Calculated properties

r2SCAN gives ceria (CeO2) (space group Fm-3m) (+1% biaxial strain in the (111) plane) an energy relative to the unstrained structure of 1.638 meV per atom and an avg. in-plane stress (+ = tension) of 2.282 GPa.
GFN1-xTB (tight binding) gives ordered Ga0.2Al0.8P (space group I-4) (-0.8% biaxial strain in the (001) plane) an energy relative to the unstrained structure of 0.907 meV per atom and an avg. in-plane stress (+ = tension) of -0.859 GPa.
PET-OMAD-S (machine-learned potential) predicts that V2Al3 (space group C2/m) (+2% uniaxial strain along [001]) has an energy relative to the unstrained structure of 2.905 meV per atom and a longitudinal stress in uniaxial tension (+) or compression (−) of 3.206 GPa.
HSE06+D3(BJ) predicts that WMo2S5Te (space group P3m1) (+1% biaxial strain in the (0001) plane) has an energy relative to the unstrained structure of 3.116 meV per atom and an avg. in-plane stress (+ = tension) of 2.915 GPa.
PET-OMAD-S (machine-learned potential) gives MgRhZn (space group Amm2) (+2% biaxial strain in the (100) plane) an energy relative to the unstrained structure of 7.746 meV per atom and an avg. in-plane stress (+ = tension) of 4.121 GPa.
MACE-MPA-0 (machine-learned potential) gives CaF2-type NiSi2 (-1% biaxial strain in the (001) plane) an energy relative to the unstrained structure of 1.608 meV per atom and an avg. in-plane stress (+ = tension) of -1.924 GPa.
PBEsol predicts that ZrTiPt2Si2 (space group P-4m2) (-4.5% biaxial strain in the (001) plane, other dimensions held) has an energy relative to the unstrained structure of 96.16 meV per atom and an avg. in-plane stress (+ = tension) of -21.32 GPa.
r2SCAN gives Ag2HgCl2Br2 (space group C2) (+2.25% shear strain between [001] and [010]) an energy relative to the unstrained structure of 0.194 meV per atom and a stress in shear of 0.091 GPa.
PET-OMAD-S+D3(BJ) (machine-learned potential) predicts that Cu2O (space group Pn-3m) (+3% biaxial strain in the (110) plane) has an energy relative to the unstrained structure of -1.664 meV per atom and an avg. in-plane stress (+ = tension) of -0.030 GPa.
PBEsol predicts that RaMgPH (space group P3m1) (+1% biaxial strain in the (0001) plane) has an energy relative to the unstrained structure of 1.409 meV per atom and an avg. in-plane stress (+ = tension) of 1.054 GPa.
HSE06 predicts that NaFeS3 (space group R-3) (+1% biaxial strain in the (0001) plane) has an energy relative to the unstrained structure of 1.765 meV per atom and an avg. in-plane stress (+ = tension) of 1.454 GPa.
EAM (force field) gives Ta7Pt (space group I4/mmm) (-1% uniaxial strain along [100]) an energy relative to the unstrained structure of 0.999 meV per atom and a longitudinal stress in uniaxial tension (+) or compression (−) of -1.775 GPa.
MACE-MPA-0 (machine-learned potential) predicts that CrB4 (space group Immm) (+1.6% uniaxial strain along [100], other dimensions held) has an energy relative to the unstrained structure of 3.050 meV per atom and a longitudinal stress in uniaxial tension (+) or compression (−) of 8.118 GPa.
GFN1-xTB (tight binding) gives zincblende BAs (+5.4% shear strain between [110] and [001]) an energy relative to the unstrained structure of 18.28 meV per atom and a stress in shear of 8.300 GPa.
PET-MAD-S 1.6 (machine-learned potential) gives Sc4As3S (space group Cmmm) (+2% biaxial strain in the (001) plane, other dimensions held) an energy relative to the unstrained structure of 9.814 meV per atom and an avg. in-plane stress (+ = tension) of 3.771 GPa.
rVV10 predicts that Bi4SeTe5 (space group R-3m) (+1.6% uniaxial strain along [1-100], other dimensions held) has an energy relative to the unstrained structure of 1.900 meV per atom and a longitudinal stress in uniaxial tension (+) or compression (−) of 1.069 GPa.
rVV10 predicts that ordered WSe1.5Te0.5 (space group P3m1) (-1.5% biaxial strain in the (0001) plane) has an energy relative to the unstrained structure of 6.169 meV per atom and an avg. in-plane stress (+ = tension) of -2.986 GPa.
MACE-MPA-0 (machine-learned potential) predicts that delafossite YCuO2 (space group R-3m) (+2% biaxial strain in the (11-20) plane) has an energy relative to the unstrained structure of 9.090 meV per atom and an avg. in-plane stress (+ = tension) of 4.554 GPa.
GAM gives Al4PAs2Sb (space group P-42m) (-1.2% uniaxial strain along [110]) an energy relative to the unstrained structure of 1.231 meV per atom and a longitudinal stress in uniaxial tension (+) or compression (−) of -1.278 GPa.
PBEsol predicts that YSF (space group Pnma) (-3% biaxial strain in the (001) plane, other dimensions held) has an energy relative to the unstrained structure of 15.60 meV per atom and an avg. in-plane stress (+ = tension) of -4.472 GPa.
PBEsol predicts that Cd5SSeTe3 (space group R3m) (+1.6% uniaxial strain along [0001]) has an energy relative to the unstrained structure of 1.381 meV per atom and a longitudinal stress in uniaxial tension (+) or compression (−) of 0.901 GPa.
MACE-MPA-0 (machine-learned potential) predicts that C (space group Fd-3m) (-1.2% uniaxial strain along [111]) has an energy relative to the unstrained structure of 2.738 meV per atom and a longitudinal stress in uniaxial tension (+) or compression (−) of -12.98 GPa.
PET-OMAD-S (machine-learned potential) predicts that Si5C (space group P-6m2) (-3% uniaxial strain along [1-100], other dimensions held) has an energy relative to the unstrained structure of 7.763 meV per atom and a longitudinal stress in uniaxial tension (+) or compression (−) of -5.070 GPa.
PET-OMat-S (machine-learned potential) gives Ge2Si (space group P3m1) (-1.5% biaxial strain in the (0001) plane) an energy relative to the unstrained structure of 5.417 meV per atom and an avg. in-plane stress (+ = tension) of -2.631 GPa.
r2SCAN gives PbCd2ZnSe4 (space group Pm) (+2.4% biaxial strain in the (001) plane) an energy relative to the unstrained structure of 4.971 meV per atom and an avg. in-plane stress (+ = tension) of 1.100 GPa.
MACE-MPA-0 (machine-learned potential) predicts that Y2ZnIn (space group P4/mmm) (-1.2% uniaxial strain along [001]) has an energy relative to the unstrained structure of 0.452 meV per atom and a longitudinal stress in uniaxial tension (+) or compression (−) of -0.491 GPa.
r2SCAN predicts that AlN (space group F-43m) (+4.5% uniaxial strain along [001]) has an energy relative to the unstrained structure of 13.76 meV per atom and a longitudinal stress in uniaxial tension (+) or compression (−) of 10.28 GPa.
EAM (force field) predicts that Pt3Au2 (space group P-3m1) (+3% biaxial strain in the (11-20) plane, other dimensions held) has an energy relative to the unstrained structure of 36.22 meV per atom and an avg. in-plane stress (+ = tension) of 10.45 GPa.
GFN1-xTB (tight binding) gives ordered Ga0.75Al0.25N (space group Amm2) (-1.5% uniaxial strain along [001]) an energy relative to the unstrained structure of 0.879 meV per atom and a longitudinal stress in uniaxial tension (+) or compression (−) of -1.457 GPa.
r2SCAN predicts that SrZn2F6 (space group C2/m) (-2.4% biaxial strain in the (001) plane) has an energy relative to the unstrained structure of 5.037 meV per atom and an avg. in-plane stress (+ = tension) of -2.333 GPa.
r²SCAN+D3(BJ)-ATM predicts that wurtzite GaAs (space group P6_3mc) (+3% biaxial strain in the (11-20) plane) has an energy relative to the unstrained structure of 20.11 meV per atom and an avg. in-plane stress (+ = tension) of 4.589 GPa.
PBEsol gives AlPbO3 (space group P-31m) (+1% uniaxial strain along [11-20]) an energy relative to the unstrained structure of 0.742 meV per atom and a longitudinal stress in uniaxial tension (+) or compression (−) of 1.588 GPa.